First-principles data

| crystal | case | functional | remark | log₁₀[k$_{∞}$(100 °C)/(cm³ molec⁻¹ s⁻¹)] | log₁₀[k$_{∞}$(200 °C)/(cm³ molec⁻¹ s⁻¹)] | log₁₀[k$_{∞}$(300 °C)/(cm³ molec⁻¹ s⁻¹)] | log₁₀[k$_{∞}$(400 °C)/(cm³ molec⁻¹ s⁻¹)] |
|---|---|---|---|---|---|---|---|
| gas-phase abstraction Ru(cymene)(tmm) + OH → Ru(cyclo[C(CH(CH2)(CH3))CHCHC(CH3)CHCH])(tmm) + H2O | cymene: p-cymene, tmm: trimethylenemethane | transition-state theory with Eckart tunneling on PW6B95-D3(BJ)//ωB97X-D3(BJ) | not checked against measurements | -12.1 | -12.4 | -12.6 | -12.7 |